Computed values

According to r2SCAN meta-GGA, model 2 of the a-SiO2/a-InGaZnO4 interface with a nearby oxygen vacancy (d = 1.2 Å from interface 1 into a-InGaZnO4, first shell 1 In / 2 Zn) (remark: one site in one model; the defect moves or rebonds away from this site; a nearby site is lower; not converged with the cell's size; a lower structure may be missing; the same calculation in HSE06 missed its lab check) has a U_eff = E(q+1) + E(q−1) − 2E(q) at q = +1 of -0.52 eV.